Simulation summary

| crystal | symmetry | case | method | remark | result |
|---|---|---|---|---|---|
| hydroxylated anatase TiO2(001), with 4.7 terminal OH per nm² | - | reaction O-H* + O-Ti(OtBu)3* → (O)2Ti(OtBu)2* + tBuOH (later ligand exchange; following O-H* + Ti(OtBu)4 → O-Ti(OtBu)3* + tBuOH; the grafted Ti is bonded to one O and one OH of the surface), 1.28 nm² cell | transition-state theory on rev-vdW-DF2//r²SCAN+rVV10 | r2SCAN+rVV10 missed its lab check on barriers; the products lie above the transition state | log10 of the rate coefficient for crossing the barrier, in s⁻¹, at 100 °C 11.1; log10 of the rate coefficient for crossing the barrier, in s⁻¹, at 200 °C 11.4; log10 of the rate coefficient for crossing the barrier, in s⁻¹, at 300 °C 11.7; log10 of the rate coefficient for crossing the barrier, in s⁻¹, at 400 °C 11.9 |
| Si2CN4 | Aea2 | interstitial Cr, with the pure elements as reservoirs | HSE06 | a lower state may be missing; a hybrid suits this metal reservoir poorly; not checked against measurements | formation energy (charge -2, Fermi level at VBM) 10.79 eV; formation energy (charge -4, Fermi level at VBM) 22.11 eV |